We ran optB88-vdW//rev-vdW-DF2 on Mo(s) formation from MoCl4(g) and 2 BH3(g) with 2 BHCl2(g) and 2 H2(g) as by-products (remark: this method missed its lab check, putting depositions too far uphill) and found that its electronic reaction energy ΔEr is -2.77 eV, its reaction free energy at 200 °C with each gas at 1 bar is -3.25 eV, its reaction free energy at 300 °C with each gas at 1 bar is -3.33 eV and its reaction free energy at 400 °C with each gas at 1 bar is -3.41 eV.
When the reaction TaH3Cp2(g) + 4 SiH3Cl(g) → TaSi2(s) + 2 CpH(g) + 2 SiH2Cl2(g) + 9/2 H2(g) is calculated with rev-vdW-DF2 (remark: this method missed its lab check, putting depositions too far uphill), the electronic reaction energy ΔEr is -0.83 eV, the reaction free energy at 200 °C with each gas at 1 bar is -2.89 eV, the reaction free energy at 300 °C with each gas at 1 bar is -3.30 eV and the reaction free energy at 400 °C with each gas at 1 bar is -3.72 eV.
When the reaction Rh(hfac)(CO)2(g) + 3 NH3(g) → Rh(s) + 3 HCN(g) + 4 CO(g) + 1/2 H2(g) + 6 HF(g) (hfac: hexafluoroacetylacetonate) is calculated with optB88-vdW//rev-vdW-DF2 (remark: this method missed its lab check, putting depositions too far uphill), the electronic reaction energy ΔEr is 6.24 eV, the reaction free energy at 200 °C with each gas at 1 bar is -1.54 eV, the reaction free energy at 300 °C with each gas at 1 bar is -2.98 eV and the reaction free energy at 400 °C with each gas at 1 bar is -4.42 eV.
We ran RPBE//rev-vdW-DF2 on Ti(N(CH3)2)4(g) + 6SiH2Cl2(g) = TiSi2(s) + 4SiHCl3(g) + 4CH3NCH2(g) + 6H2(g) (remark: this method missed its lab check, putting depositions too far uphill) and found that its electronic reaction energy ΔEr is 3.96 eV, its reaction free energy at 200 °C with each gas at 1 bar is -0.91 eV, its reaction free energy at 300 °C with each gas at 1 bar is -1.76 eV and its reaction free energy at 400 °C with each gas at 1 bar is -2.62 eV.
When the reaction CoCp(CO)2(g) + 5/2 HCHO(g) → Co(s) + 5/2 C2H2(g) + 9/2 CO(g) + 5/2 H2(g) is calculated with RPBE//rev-vdW-DF2 (remark: this method missed its lab check, putting depositions too far uphill), the electronic reaction energy ΔEr is 7.20 eV, the reaction free energy at 200 °C with each gas at 1 bar is 2.30 eV, the reaction free energy at 300 °C with each gas at 1 bar is 1.44 eV and the reaction free energy at 400 °C with each gas at 1 bar is 0.57 eV.
We ran RPBE//rev-vdW-DF2 on the reaction 4 HfCpCl3(g) + 4 SiH2I2(g) → HfSi2(s) + 3 HfCl4(g) + 2 SiI4(g) + 10 C2H2(g) + 4 H2(g) (remark: this method missed its lab check, putting depositions too far uphill) and found that its electronic reaction energy ΔEr is 22.37 eV, its reaction free energy at 200 °C with each gas at 1 bar is 13.54 eV, its reaction free energy at 300 °C with each gas at 1 bar is 11.94 eV and its reaction free energy at 400 °C with each gas at 1 bar is 10.31 eV.
When the reaction Pt(CH3)2(cod)(g) + 10 NH3(g) → Pt(s) + 10 HCN(g) + 19 H2(g) (cod: 1,5-cyclooctadiene) is calculated with r2SCAN+rVV10//rev-vdW-DF2 (remark: this method missed its lab check, putting depositions too far uphill), the electronic reaction energy ΔEr is 24.82 eV, the reaction free energy at 200 °C with each gas at 1 bar is 9.03 eV, the reaction free energy at 300 °C with each gas at 1 bar is 6.63 eV and the reaction free energy at 400 °C with each gas at 1 bar is 4.18 eV.
We ran optB88-vdW//rev-vdW-DF2 on the reaction 2 WOCl4(g) + 3/2 Si2H6(g) → W(s) + WO2Cl2(g) + 3 SiCl2(g) + 9/2 H2(g) (remark: this method missed its lab check, putting depositions too far uphill) and found that its electronic reaction energy ΔEr is 1.33 eV, its reaction free energy at 200 °C with each gas at 1 bar is -2.16 eV, its reaction free energy at 300 °C with each gas at 1 bar is -2.82 eV and its reaction free energy at 400 °C with each gas at 1 bar is -3.47 eV.